DFT results

We ran HISS + transition-state theory with a kT/h prefactor on an O vacancy in the near-interface region of SiO2 on strained Si0.75Ge0.25(001) (matched to Si) (5.7 Å into the amorphous SiO2 from interface 1, total charge +1, reaction: Si-H-Si → Si-Si + H on a nearby anion) (remark: one path at one site in one model; not checked against measurements) and found that its lg(kf/s⁻¹), ZPE-corrected, at 125 °C is -21.3 and its lg(kf/s⁻¹), ZPE-corrected, at 400 °C is -7.1.
We ran RPBE + transition-state theory with a kT/h prefactor on a Ge dangling bond (backed by three Ge) near the interface of GeO2 on Ge(001) (0.9 Å into the Ge from interface 1, total charge 0, reaction: Ge-H → bare Ge + H in a nearby bond) (remark: one path at one site in one model; not checked against measurements) and found that its lg(kf/s⁻¹), ZPE-corrected, at 125 °C is -7.2, its lg(kf/s⁻¹), ZPE-corrected, at 400 °C is 1.2, its log10 of the ZPE-corrected reverse rate constant in s⁻¹ at 125 °C is 5.3 and its log10 of the ZPE-corrected reverse rate constant in s⁻¹ at 400 °C is 8.7.
We ran HISS + transition-state theory with a kT/h prefactor on a Si dangling bond (backed by two Si and one Ge, a centre of the Pb family) near the interface of SiO2 on Si0.5Ge0.5(001) pseudomorphic to Si (0.9 Å into the Si0.5Ge0.5 from interface 1, total charge 0, reaction: Si-H + H′2 → Si-H′ + HH′) (remark: one path at one site in one model; the same calculation in HSE06 missed its lab check) and found that its lg(kf/s⁻¹), ZPE-corrected, at 125 °C is -20.7 and its lg(kf/s⁻¹), ZPE-corrected, at 400 °C is -6.7.
When a silicon dangling bond back-bonded to three silicon atoms near the interface of HfSiO4 with Si(001) (0.6 Å into the Si from interface 1, the upper (001) face of Si against HfSiO4, total charge -1, reaction: Si-H + H in a bond of the channel → bare Si + H2) is calculated with HSE06 + transition-state theory with a kT/h prefactor (remark: one path at one site in one model; the bonds that change differ from those named; an end point may not be fully relaxed; this method missed its lab check), the lg(kf/s⁻¹), ZPE-corrected, at 125 °C is 3.0, the lg(kf/s⁻¹), ZPE-corrected, at 400 °C is 7.3, the log10 of the ZPE-corrected reverse rate constant in s⁻¹ at 125 °C is 2.7 and the log10 of the ZPE-corrected reverse rate constant in s⁻¹ at 400 °C is 7.1.